Calculated properties

According to r2SCAN, HgCd4Te5 (space group I-4) has a bulk modulus K of 40 GPa. At the r²SCAN+rVV10 level, MgS (space group F-43m) shows a mass density of 2.08 g cm⁻³ and an E_coh of 4.09 eV per atom. Experimentally, MgS (Fm-3m) has a density of 2.68 g/cm³ (pycnometry) and a cohesive energy of 739 kJ/mol (heats of formation). At the r2SCAN level, Sc6Pt5Ag(001) surface (space group Immm) shows a vacuum work function of 3.6 eV. At the the study of adsorption in HSE06 (starting from r²SCAN's structures) level, the (10-1) surface of DyMo4Tc2Se8 (space group P-1) shows an energy of hydrogen adsorption with the Heyd–Scuseria–Ernzerhof (HSE06) functional of -0.42 eV. According to r²SCAN+rVV10, In2SbTe(111) surface (space group P4/mmm) has a vacuum work function of 4.5 eV. According to r2SCAN, ZnIn2SnP4 (space group I-42m) has a heat of formation of -0.3 eV per atom. According to r2SCAN, CaCuSeF (space group P4/nmm) has a heat of formation of -2.2 eV per atom. According to r2SCAN, CdZn2S3 (space group Cmc21) has a total magnetic moment per atom of 0.0 Bohr magnetons per atom. At the r2SCAN level, L10 iron palladium(201) surface shows a surface energy σ of 1.9 J/m^2. According to r2SCAN, Zr3GeO (space group Cmcm) has a volume per atom of 17 Å³/atom. According to DD-RSH-CAM with spin-orbit coupling, Sr3Ga2O6 (space group I4/mmm) has a calculated DD-RSH-CAM direct–fundamental gap difference E_g,dir − E_g of 0.62 eV. According to r2SCAN, G-phase Hf6Co16Si7 has a volume per atom of 12 Å³/atom. At the r²SCAN+rVV10 level, a neutral Rh vacancy in Cr2Rh3 (space group I4/mmm) shows a change in total cell magnetization due to one vacancy of 0.52 μB. According to r²SCAN+rVV10, antiperovskite Y3InC has a mass density of 5.54 g cm⁻³, a decomposition energy ΔE_d (compound minus competing phases) of -109 meV per atom, an E_coh of 5.38 eV per atom and a density of states at the Fermi level of 0.07 per eV per atom. According to HSE06, PtSi3P2 (space group P1) (carriers: electrons) has a smallest HSE06 direct gap between the first and second conduction bands near the band edge (up to 5 eV) of 0.72 eV. At the derived from a search for surface states (r²SCAN+rVV10) level, BaCu2O2 (space group I41/amd) shows a fraction of the bulk semilocal band gap retained at the surface of 85 %. At the r2SCAN level, Na3VO4 (trisodium orthovanadate) (space group Pmn21) shows a heat of formation of -2.3 eV per atom. Measurements on Na3VO4 (phase not stated) find a formation enthalpy of -420 kcal/mol (298 K). At the r²SCAN+rVV10 level, Cs2Pb2Se3 (space group I213) shows a heat of formation of -0.9 eV per atom. At the r2SCAN level, α-PbO2-type magnesium difluoride(221) surface shows a surface energy σ of 0.9 J/m^2. At the r²SCAN+U level, NiV2O6 (nickel(II) metavanadate) (space group C2/c) shows a bulk modulus K of 71 GPa. According to HSE06 with spin-orbit coupling, Bi2Sn3Te6 (space group R-3m) has a HSE06+SOC band gap of 0.00 eV and an E_inv (HSE06, negative for inverted bands) of 0.01 eV. At the r²SCAN+rVV10 level, Cu3HgTe2(20-5) surface (space group C2/m) shows a surface energy σ of 0.3 J/m^2. At the r²SCAN+U level, Sr2NiUO6 (space group P21/c) shows a heat of formation of -3.0 eV per atom. According to HSE06, Ba2LaTaO6 (space group C2/m) has a volume per atom of 16 Å³/atom.